crystal, symmetry, system, method, remark, largest shift of a host atom [Å]
SnSi7C2, #8, "neutral Li interstitial, 30-atom cell", r2SCAN meta-GGA, -, 0.170
KMgAgS2, #13, "neutral Xe interstitial, 40-atom cell", HSE06 hybrid DFT, -, 3.062
BaOsFeO6, P312, "neutral O interstitial, 27-atom cell", r2SCAN meta-GGA, -, 0.196
Na2AgCl3, #139, "neutral O interstitial, 30-atom cell", r2SCAN meta-GGA, -, 0.647
InGa3Al3Sb7, #44, "neutral Ga self-interstitial, 28-atom cell", r2SCAN meta-GGA, -, 0.146
TaMo3S7Te, #156, "neutral Ta self-interstitial, 36-atom cell", r2SCAN+rVV10, -, 0.160
Ti3C2As, #194, "neutral As self-interstitial, 48-atom cell", r2SCAN meta-GGA, -, 0.766
Ge2Si2C, #8, "neutral vacant Ge site (next to 1 C), 50-atom cell", r2SCAN meta-GGA, -, 0.559
Ba7Au2In2, #12, "neutral vacant Ba site (site 1 of 3), 33-atom cell", r2SCAN meta-GGA, -, 0.683
CaGa2Al, #62, "neutral Ga self-interstitial, 32-atom cell", r2SCAN meta-GGA, -, 0.506
Sc4O, #221, "neutral O self-interstitial, 35-atom cell", r2SCAN meta-GGA, -, 0.110
YScTa2O8, #3, "neutral H interstitial, 24-atom cell", r2SCAN meta-GGA, -, 0.308
Sn3GeSi10, R3m, "neutral Si vacancy (site 4 of 10), 42-atom cell", r2SCAN meta-GGA, -, 1.886
NiAuZn6, P4/mmm, "neutral O interstitial, 32-atom cell", r2SCAN meta-GGA, doubtful: the cell's symmetry or starting geometry may have kept it from a lower structure, 0.462
RuCoPbO6, #149, "neutral H interstitial, 27-atom cell", r2SCAN meta-GGA, -, 0.225
Y3Pt2AgIn3, #157, "neutral In self-interstitial, 27-atom cell", r2SCAN meta-GGA, -, 2.414